A Hf atom (in Cl4Hf; bonded to 4 Cl, and to 2 F of the surface) of reacted HfCl4 (turned into Cl4FHf (with F from the slab, on F and Ga)) on GaN(10-10), with one F on each top Ga and one H on each top N (coverage 1.01 per nm²) was studied in PBEsol ΔSCF on r²SCAN+rVV10 geometries (remark: its lab check passed, but had no case like this; its calibration, in a metal, may not carry over; other products may be lower; less sure for a transition metal in a compound), where its BE(Hf 4f7/2) relative to E_vac of the surface prior to adsorption (single-line experimental calibration) equals 22.59 eV. the P_Si–H complex near the Si(001)/Si3N4 interface (in the silicon, 1.2 Å away from interface 1) was studied in hybrid DFT (HSE06) (remark: one site in one model), where its net spin moment, q = +2 equals 0.00 μB. Within rev-vdW-DF2, gaseous Al2(C6H14NO)2(tBu)4 (C6H14NO has SMILES CC(C)(C)NCC[O-]) (from a hypothetical P21/c polymorph, 2 formula units per primitive cell, isotypic with the Ga analogue) is found to have a dipole moment of 0.17 D, an average length of the Al–O bonds of 1.881 angstrom and an average length of the Al–C bonds of 2.024 angstrom. Within LAK ΔSCF on r²SCAN geometries, a Zn atom (with a share of the trapped electrons; neighbours O at 1.98, 2.09 and 2.12 Å; nearest metal Zn at 2.55 Å; 1.58 Å from the defect) at an O vacancy (charge 0; the missing O was bonded to 1 In, 1 Ga and 2 Zn; nearest metals Zn at 1.6 Å, Zn at 1.7 Å, In at 2.2 Å, Ga at 2.4 Å and Zn at 2.8 Å) in amorphous indium gallium zinc oxide with an atomic ratio of In:Ga:Zn = 1:3:6 (remark: not checked against measurements; a learned potential made the glass) is found to have a Zn 2p core-level shift (CLS) from the mean Zn binding energy in the pristine film of -0.05 eV. Within ωB97M-V/SMD//B3LYP-D4, the aqueous cleavage of the Si-Si bond of SiF3-Si(SiH3)2GeH3 (a cluster model of SiGe) by HF2⁻ (3 further explicit waters, etchant at 1 mol/L, associative path) (remark: this method missed its lab check; in ωB97M-V/SMD it lies below a neighboring minimum, so is no barrier from that side) is found to have a ΔG(TS4) vs. separated reactants (H transfer, 25 °C) of -10.1 kJ mol⁻¹. A vacancy–bismuth defect pair (V_Si–Bi_Si) in c-Si (+1 charge state, spin-1, near-Cs symmetry) was studied in PBEsol on HSE06 geometries (remark: the ground state is unsure; not a gapped ground state in this method), where its sum of Bi atomic spin populations equals 0.06 electrons and its sum of Si atomic spin populations equals 1.94 electrons. Within HSE06 on r²SCAN geometries, Sb-site Si in the core of the 30° Sb-core Shockley partial in AlSb (space group F-43m) (Burgers vector 1/6⟨112⟩, line along ⟨110⟩, glide plane (111), core structure: glide set, with its core atoms paired along the line, one defect per 17.5 Å of line) (remark: the same calculation in r2SCAN missed its lab check in Si; includes the potential of a charged line, which depends on the cell) is found to have a defect–dislocation binding energy for q = -1, positive for attraction of 0.40 eV. An O atom (of a hydroxyl; neighbours Ga at 1.94 Å (which has 4 O), Zn at 2.04 Å (4 O), Zn at 2.18 Å (2 O); H at 1.005 Å; 1.01 Å from the defect) at interstitial H (charge -1; as a hydroxyl; nearest metals Ga at 2.5 Å, Zn at 2.6 Å, Zn at 2.7 Å, Zn at 2.8 Å and Ga at 2.8 Å) in gallium zinc oxide (amorphous, 1 Ga per 2 Zn) was studied in LAK ΔSCF on r²SCAN geometries (remark: a learned potential made the glass; metals trap two of the electrons, and in HSE06 such forms are almost never as stable as charge +1; without the cell's charged background, about 0.2 eV higher per unit of positive charge), where its O 1s core-level shift (CLS) from the mean O binding energy in the pristine film equals 1.58 eV. In on Sn's site next to Nb on Sn's site in rutile SnO2 (space group P42/mnm) (charge +1, spin 1/2, about Cs symmetry, nucleus: Nb with 6 O at 1.90 to 2.05 Å, part of the defect, 5.02 Å from the atom with the most spin) was studied in DD-PBE0 on HSE06 geometries (remark: transition-metal guests' couplings missed their lab check), where its isotropic hyperfine parameter a(⁹³Nb) equals 0.05 MHz and its dipolar ⁹³Nb hyperfine coupling T (A∥ = A_iso + 2T) equals 0.14 MHz. Within r²SCAN on HSE06 geometries, a vacancy–scandium defect pair (V_Al–Sc_Al) in wurtzite AlN (space group P63mc) (charge -2, spin 1/2, about C1 symmetry, nucleus: Al with 4 N at 1.87 to 1.90 Å, 1.87 Å from the atom with the most spin, the lower in isotropic coupling's size of 2 such) (remark: the isotropic part lacks core polarization) is found to have an a_iso(²⁷Al) of -29.4 MHz and a b(²⁷Al) = (A_∥ − A_iso)/2 of 0.81 MHz. polar orthorhombic (Pca21) ZrO2 with La on 6.25% of the cation sites and Nb on 6.25% of the cation sites ((001) film, equibiaxial strain 0%, one SQS realization (Zr28La2Nb2O64), lowest unconstrained path found for polarization switching in 32 f.u.) was studied in HSE06 on r²SCAN+rVV10 geometries (remark: not checked against measurements), where its switching barrier E_b equals 15.3 meV per formula unit. Within hybrid DFT (HSE06), an Al atom (bonded to 4 O at 1.72 to 1.93 Å; 2.7 Å from the defect's centre; 5.1 Å into the amorphous Al2O3 from the other interface) at an O vacancy (charge +2; 4.2 Å into the amorphous Al2O3 from the interface) in a stack of amorphous HfO2 on amorphous Al2O3 (remark: one small model of the interface; includes a wider rearrangement of the stack) is found to have a q_IAO(Al) in the ground state of 1.37 e.